Crystal; Space group; Functional; Result
NpCuAg₂O₆; C2/m, no. 12; r2SCAN+U; magnitude of the Cu spin magnetic moment with spin-orbit coupling 0.26 μ_B
MnTlRbBr₆; P3̄1c, no. 163; r2SCAN+U+rVV10; "magnitude of the Mn spin magnetic moment with spin-orbit coupling 3.59 μ_B; spin contribution to the total magnetic moment with SOC 3.04 μB per formula unit"
VPbBr₄; C2/m, no. 12; r2SCAN+U+rVV10; "magnitude of the V spin magnetic moment with spin-orbit coupling 2.61 μ_B; spin contribution to the total magnetic moment with SOC 3.00 μB per formula unit"
Hf₃Mn₂S₈; C2/m, no. 12; DFT (r2SCAN); magnitude of the Mn spin magnetic moment with spin-orbit coupling 4.23 μ_B
BiMn₂O₆As; Pnma, no. 62; r2SCAN+U; magnitude of the Mn spin magnetic moment with spin-orbit coupling 4.16 μ_B
AgYbSe₂; P2₁2₁2₁, no. 19; r2SCAN+rVV10; magnitude of the Yb spin magnetic moment with spin-orbit coupling 0.49 μ_B
UAcCe₂S₈; Pmmm, no. 47; DFT (r2SCAN); magnitude of the U spin magnetic moment with spin-orbit coupling 1.04 μ_B
PuLaK₂S₄; P2/m, no. 10; r2SCAN+rVV10; "magnitude of the Pu spin magnetic moment with spin-orbit coupling 4.56 μ_B; spin contribution to the total magnetic moment with SOC 4.85 μB per formula unit"
ULi₂Cl₆; P3̄1m, no. 162; r2SCAN+U; "magnitude of the U spin magnetic moment with spin-orbit coupling 1.78 μ_B; spin contribution to the total magnetic moment with SOC 1.90 μB per formula unit"
ThMnPN; P4/nmm; DFT (r2SCAN); magnitude of the Mn spin magnetic moment with spin-orbit coupling 3.70 μ_B
Ir₂Rh₅Fe₂; P1̄, no. 2; DFT (r2SCAN); magnitude of the Fe spin magnetic moment with spin-orbit coupling 3.20 μ_B
Hf2Zr3Co2; C2/m; DFT (r2SCAN); magnitude of the Co spin magnetic moment with spin-orbit coupling 0.91 μ_B